Computed values

Task: estimate the LDA result for GaSe (space group P63/mmc) (NiAs-type starting geometry) (remark: doubtful: it includes the strain energy of another functional's geometry).
Answer: heat of formation -0.40 eV atom⁻¹
As measured, GaSe (phase not stated) has a formation enthalpy of -146.4 kJ/mol (298 K).

Q: What does r2SCAN+D3(BJ) give for Kr (space group Pm-3n) (remark: without LO-TO splitting)?
A: The top zone-centre optical mode is 75 cm⁻¹.